Simulation summary

compound  space group  case  theory  remark  result
GaLu5S9  P-1  sulfur vacancy, 2i site at (0.09, 0.98, 0.81), under the growth conditions most favorable for the defect  r2SCAN with HSE06 band edges  further charges may be stable  formation energy (charge +2, Fermi level at VBM) -0.10 eV; formation energy (charge +1, Fermi level at VBM) 1.68 eV; formation energy (charge 0, Fermi level at VBM) 4.13 eV
PdSr2  C2/m  -  r2SCAN+rVV10  -  exfoliation energy 47.7 meV/Å^2; E_exfoliation 244 meV/atom; monolayer density of states at the Fermi level 0.51 per eV per atom; work function of the layer 2.73 eV; net magnetisation M of the isolated layer 0.24 μB per formula unit
Ir2Y6O  P21/c  (0 0 1) slab, terminated by half a layer of O over 2 Y  r²SCAN  -  scalar surface stress ½ Tr f (positive if tensile) 0.1 N/m
theta-Al2O3  -  silicon–nitrogen defect pair (Si(Al)–N(O))  PBE0  -  association energy (N(O)[+1] + Si(Al)[+1] ⇌ (N(O)-Si(Al))[+2], > 0 is attractive) -0.51 eV; association energy (N(O)[0] + Si(Al)[+1] ⇌ (N(O)-Si(Al))[+1], > 0 is attractive) 0.30 eV; association energy (N(O)[-1] + Si(Al)[+1] ⇌ (N(O)-Si(Al))[0], > 0 is attractive) 1.31 eV
Al2CaO4-II  -  aluminum on the calcium site, site multiplicity 4, Wyckoff letter e, coordinates 0.0 0.21 0.13  r2SCAN with HSE06 band edges  -  unpaired electron number in the q = +1 state 0.00; unpaired electron number in the q = 0 state 1; unpaired electron number in the q = -1 state 0.00
Si2N2O  Cmc21  N vacancy  HSE  v_N(+3) can rearrange into a lower defect; v_N can rearrange into a lower defect  (+1/+3) thermodynamic transition level above the valence band edge 0.42 eV; (+1/+3) thermodynamic transition level below the conduction band edge 6.19 eV
Ti2AlN  P63/mmc  (10-11) surface, ending in N over Al and, on the other side, ending in Al over Ti  r²SCAN  -  averaged surface energy E_surf 2.14 J/m²; mean tensile surface stress averaged over in-plane directions 1.0 N/m
CaF2  Fm-3m  vanadium interstitial migration, fluorite-type, q = +3, unpaired electrons: 2  HSE  r2SCAN's barrier changed by -0.44 eV from the smaller supercell to the larger, so it may not be converged in the cell's size  barrier to long-range migration in three dimensions 2.25 eV
Ni15Ca5B4  P63/mmc  (0001) slab, terminated by half a layer of Ni over Ca, 3 Ni, 2 B, Ca, 3 Ni, CaNi2, 3 Ni, Ca, 2 B, 3 Ni, Ca, Ni, Ca, 3 Ni and 2 B  r²SCAN  -  surface relaxation Δz of the outer Ni atoms (relative to the slab center, outward positive) -0.31 Å
GaP0.933N0.067  P63mc  random alloy  HSE  -  calculated electronic band gap Eg with SOC included 1.78 eV
monoclinic AlNbO4  C2/m  Si on Al's site  HSE  further charges may be stable  (0/+1) thermodynamic transition level above the valence band edge 4.61 eV; (0/+1) thermodynamic transition level below the conduction band edge 0.50 eV
GaPdRuSc  F-43m  (1 1 0) slab, terminated by GaPdRuSc over GaPdRuSc  r²SCAN  -  surface energy per unit area 1.70 J/m²
Fe6Ge2B  P-62m  (0001) slab, terminated by Fe3B over Fe3Ge2  r²SCAN  -  E_vac − EF 3.52 eV
Ag2Sr3  R-3  (10-11) slab, terminated by Ag over Sr and Sr  r²SCAN  -  E_vac − EF 2.71 eV
Sn2CuSb3  Cc  (1 1 0) slab, terminated by half a layer of Sb over Sn  r2SCAN+rVV10  -  E_vac − EF 4.78 eV
TbPd2Si2  I4/mmm  (101) surface, ending in half a plane of Tb over Pd  r²SCAN  -  E_vac − EF 3.44 eV
Ge2SiS4  P21/c  sulfur vacancy, 4e site at (0.25, 0.54, 0.41), most favorable growth conditions for the defect  r2SCAN+rVV10 with HSE06 band edges  further charges may be stable  formation energy with the Fermi level at midgap 1.70 eV
Sn3AgCe5  P63/mcm  (0001) slab, terminated by half a layer of Ce2Ag over Ce3Sn3  r²SCAN  -  surface relaxation Δz of the outer Ce atoms (relative to the slab center, outward positive) -0.09 Å; surface relaxation Δz of the outer Ag atoms (relative to the slab center, outward positive) 0.10 Å
Rh3Y7  P63mc  (10-10) slab, terminated by Y over 2 Y  r²SCAN  -  surface energy per unit area 1.05 J/m²
BiTlTe2  R-3m  tellurium on the bismuth site, under the most favorable growth conditions for the defect  r2SCAN+rVV10 with HSE06 band edges  further charges may be stable  formation energy (charge +1, Fermi level at VBM) 0.05 eV; formation energy (charge 0, Fermi level at VBM) 0.65 eV; formation energy (charge -1, Fermi level at VBM) 1.18 eV
TaSr6O8  Fm-3m  (1 1 1) slab, terminated by half a layer of Sr over O  r²SCAN  -  scalar surface stress ½ Tr f (positive if tensile) 0.8 N/m
Ni5Sr6O15  R32  (10-11) slab, terminated by O over O and SrNi, from the bulk band edges  HSE  -  EA 3.15 eV
SnBiBS4  P21  (1 0 -1) slab, terminated by SnS over 2 S, from the bulk band edges  HSE  -  EA 3.44 eV
ZnGaInO4  -  hydrogen interstitial migration, ordered crystalline, q = +1  HSE  this method missed its lab check  activation energy for migration along [0 1 0] 0.39 eV
Nb2ZnSr3O9  P-3m1  (01-11) slab, terminated by Sr2O2 (out of Sr3O3) over ZnNb2O6, from the bulk band edges  r²SCAN  -  EA 0.96 eV
YCu2O4  C2/c  (11-1) surface, ending in O over O and 3 Cu, from the bulk band edges  r²SCAN  -  ionization energy 6.82 eV
Y5Ru2O12  C2/m  (100) surface, ending in Y over Y and 2 O  r²SCAN  -  scalar surface stress ½ Tr f (positive if tensile) 0.1 N/m
ordered Mg0.5Zn0.5Se  Pmc21  (0 1 0) slab, terminated by ZnSe over MgSe  r2SCAN+rVV10  -  occupied surface-state energy relative to the VBM 0.13 eV; scalar surface stress ½ Tr f (positive if tensile) 0.2 N/m
Ga2Sr3O6  I4/mmm  strontium self-interstitial  HSE  further charges may be stable  (+1/+2) thermodynamic transition level above the valence band edge 2.76 eV; (+1/+2) thermodynamic transition level below the conduction band edge 0.09 eV; (0/+1) thermodynamic transition level above the valence band edge 2.83 eV; (0/+1) thermodynamic transition level below the conduction band edge 0.02 eV
SrZr0.25Sn0.75O3  I4/mcm  random alloy  r²SCAN  The cell didn't keep the structure that is given, since the atoms of one kind of site moved 0.32 Å together, so its values are those of a distorted form  average volume per atom 13.4 Å^3/atom
Al3.778B0.222C3  R-3m  random alloy  HSE  -  Ec(k) − E_VBM at zone-boundary k = (0, 0.5, 1) 2.27 eV
ordered MgSn0.5Ge0.5N2  Pmn21  antimony-on-tin substitution, in equilibrium with the host's decomposition products  r2SCAN with HSE06 band edges  further charges may be stable  formation energy (charge +1, Fermi level at VBM) -1.08 eV; formation energy (charge -1, Fermi level at VBM) 4.84 eV